Calculated properties

InGe2Te3 (space group Immm), under biaxial strain of +3% in the (001) plane by LDA => calculated energy band gap 0.00 eV
ScHfAu4Si2 (space group Amm2) by HSE12s+SOC => calculated energy band gap 0.00 eV
SrMoFeP2 (space group I-4m2), spins up-up-down by HSE06 => calculated energy band gap 0.00 eV
Ag2BiGaS4 (space group I-42m), at the lattice parameters of Ag2InGaS4 by GW (G0W0@r²SCAN) => calculated energy band gap 1.31 eV
tetragonal CHN (space group I4mm) by rVV10 => calculated energy band gap 6.26 eV
CaCoRuGe2 (space group I-4m2) by PBEsol => calculated energy band gap 0.00 eV
ScTiPt (space group P-62m) by r²SCAN => calculated energy band gap 0.00 eV
KBrI6 (space group C2/m) by HSE06 => calculated energy band gap 1.92 eV
NbCo3Si5 (space group I-4m2) by HSE06 => calculated energy band gap 0.00 eV
HfScIr2 (space group P42/mmc), +2.4% uniaxial strain along [100] by HSE06 => calculated energy band gap 0.00 eV
Pd4Ag5 (space group C2/m) by LDA => calculated energy band gap 0.00 eV
Pt6AgAu (space group P4/mmm), under biaxial strain of +1.5% in the (001) plane by TPSS => calculated energy band gap 0.00 eV
CTe2 (space group Pbcn), under biaxial strain of -0.8% in the (001) plane by TASK => calculated energy band gap 1.56 eV
RbLiZnS2 (space group I-4m2) by SCAN+rVV10 => calculated energy band gap 3.18 eV
FeIn4 (space group Im-3m), ↑↑ spin arrangement by PBEsol+SOC => calculated energy band gap 0.00 eV
Ti2InSi (space group P4/mmm) by LDA => calculated energy band gap 0.00 eV
Na2Bi2O2SSe (space group Cm) by PBEsol (remark: doubtful: it relaxed to a cell whose proportions differ from the given one's by over 8%) => calculated energy band gap 1.06 eV
HgS (space group R3m) by sX-LDA => calculated energy band gap 0.23 eV [experimental value: HgS (P3121): band gap 2.0 eV (red form)]
gamma′-Co4N, under biaxial strain of +0.75% in the (001) plane by r²SCAN => calculated energy band gap 0.00 eV
BaSrAl4S8 (space group C222) by HSE06 => calculated energy band gap 4.89 eV
CrC (space group I41/amd), at the lattice parameters of CrB by r²SCAN => calculated energy band gap 0.00 eV
PbH4 (space group C2/c), at 2 GPa by GW (G0W0@r²SCAN) => calculated energy band gap 5.80 eV
C8H7ClO2Ru (space group P-1) by r²SCAN+rVV10 => calculated energy band gap 2.93 eV
V2GaS4 (space group I41/amd), uniaxial strain ∥ [110]: +2%, transverse dimensions constant by PBEsol+DMFT => calculated energy band gap 0.00 eV
BaSrCo4P8 (space group P4/mmm), +3% equibiaxial strain in (001), other strain components zero by TM => calculated energy band gap 0.00 eV
MgAuP (space group P63/mmc), at 4 GPa by PBEsol => calculated energy band gap 0.00 eV
TiAu4 (space group I4/m) by HSE06 => calculated energy band gap 0.00 eV
La6FeBi2 (space group P-62m), at the lattice parameters of Y6FeBi2 by HSE06 => calculated energy band gap 0.00 eV
V3WTi2C6 (space group P-3m1), on the lattice of Ta3WTi2C6 by optB86b-vdW => calculated energy band gap 0.00 eV
In3Ga4P6As (space group R3m) by HSE06 => calculated energy band gap 1.56 eV
Nb3Si2 (space group P4/mbm), under biaxial strain of -1% in the (110) plane by r²SCAN => calculated energy band gap 0.00 eV
C6H11NSe5 (space group P1), at 2 GPa by r²SCAN+D3(BJ) => calculated energy band gap 1.52 eV